DFT results

formula & symmetry & case & functional & remark & result \\
\hline
CaPd$_{6}$In$_{6}$ intermetallic & C2/m & neutral palladium vacancy (V$_\text{Pd}$) (site 2 of 2), 26-atom supercell, referenced to the pure elements & r2SCAN+SOC & doubtful: it includes the strain energy of another functional's geometry & formation energy E$_{f}$ 1.52 eV \\
Pt$_{7}$Cu$_{2}$ intermetallic & P$\bar{3}$1m & neutral copper vacancy (V$_\text{Cu}$), 27-atom cell, Pt-rich growth conditions & r²SCAN & - & formation energy E$_{f}$ 0.76 eV \\
Ni7Al3 & C2/m & (010) surface, 7.3 Å film & WC & - & work function φ 4.47 eV \\
Au$_{14}$ZnIn intermetallic & P4/mmm & palladium replacing gold (Pd$_\text{Au}$) (site 2 of 5), substituted fraction x = 1/28 & HSE06 & doubtful: it includes the strain energy of another functional's geometry & energy of substitution -0.41 eV \\